First-principles data

PET-MAD-S 1.6 (machine-learned potential) predicts that K2HfWO6 (#225) has a shear modulus (VRH average) of 107.4 GPa, an isotropic Young's modulus in the Voigt–Reuss–Hill (VRH) scheme of 266.6 GPa, an elastic stiffness coefficient c11 of 368.8 GPa, an elastic stiffness coefficient c12 of 72.53 GPa, an elastic stiffness coefficient c44 of 86.46 GPa and a Poisson's ratio (Voigt–Reuss–Hill average) of 0.241.
MACE-MPA-0 (machine-learned potential) predicts that RbCrF6 (#148) (-3.6% (0001) biaxial strain, out-of-plane dimension fixed) has a min. optical phonon freq. at Γ (imag. as negative) of 41.28 cm⁻¹.
GGA-PBEsol gives SnCd4Se2Te3 (#160) a ΘD (elastic) of 213.5 K.
GGA-PBEsol predicts that ZnSnAsSb (#160) has a volume per atom of 27.7 Å^3/atom.